First-principles data

| Crystal | System | Theory | Remark | Result |
|---|---|---|---|---|
| a-SiO$_2$ (4.1 OH/nm²) | reaction O-H* + O-Ga(NMe2)2* → (O)2Ga(NMe2)* + HNMe2 (later ligand exchange; following O-H* + Ga(NMe2)3 → O-Ga(NMe2)2* + HNMe2; the grafted Ga is bonded to one O and one OH of the surface), 1.45 nm² supercell | r2SCAN+rVV10 | one patch of a glass that a learned potential made; the starting surface has a lower form; charges from the smooth valence density | transition-state Bader charge of the reacting gallium atom 1.77 e; transition-state Bader charge of the reacting nitrogen atom -1.24 e |
| clean (10-10) facet of GaN | etch step *GaCl2 + Cl2(g) → *GaCl2-Cl + Cl (on 1 N), where Cl is shared with Ga (Cl2 splitting its Cl-Cl bond; once the site has reacted with 2 Cl2), 0.99 nm² surface cell | r2SCAN+rVV10 | the reference surface relaxed to a lower form; the saddle covers only a later part of the step; the site starts with other ligands than the equation's; charges from the smooth valence density | transition-state Bader charge q of the reacting gallium atom 1.59 e; transition-state Bader charge q of the reacting nitrogen atom -1.13 e |
| clean GaP(110) slab | etch step *GaBr + HBr(g) → *GaBr-Br + H (on 1 P), where Br is shared with Ga (HBr splitting its H-Br bond; once the site has reacted with 1 HBr), 1.25 nm² surface cell | r2SCAN+rVV10 | the saddle covers only a later part of the step | transition-state Bader charge of the reacting Ga atom 1.16 e; transition-state Bader charge of the reacting P atom -0.08 e; transition-state Bader charge of the reacting Br atom -0.57 e; transition-state Bader charge of the reacting H atom -0.47 e |
| clean GaAs(111)A-2×2 | reaction H2S(g) → SH* + H* (dissociative adsorption; SH goes to the Ga atom and H to the As atom) at two bonded surface atoms (bare Ga and bare As), 1.66 nm² cell | r2SCAN+rVV10 | - | transition-state Bader charge of the reacting Ga atom 0.80 e; transition-state Bader charge of the reacting As atom -0.55 e; transition-state Bader charge of the reacting S atom -0.34 e; transition-state Bader charge of the reacting H atom 0.08 e |